Compound & Case & Theory & Remark & Result \\
\hline
(2×1) Si(100) with F on every dimer atom, one each & etch step (*Si)2(*SiF)SiF + H(g) → (*Si)(*SiF)SiHF + *Si• (H• breaking the Si-Si back bond), 1.18 nm² supercell & r2SCAN+rVV10 & - & change in zero-point energy from the separated reactants to the product 0.19 eV \\
otherwise H-terminated Si$_{0.5}$Ge$_{0.5}$(001)-(2×1), coherently strained to Si (−2.0% strain) & reaction Ge2H6(g) → GeH3* + GeH3* (dissociative adsorption) at the two atoms of one dimer (bare Ge and bare Ge), 2.36 nm² supercell & r2SCAN+rVV10 & one random arrangement of the alloy; other bonds change too; the product isn't quite the equation's & zero-point correction to ΔE$_{rxn}$, from the separated reactants to the product -0.03 eV \\